hybrid DFT (HSE06) gives Mg3Al2O6 in R3m a calculated minimum direct energy gap of 5.486 eV.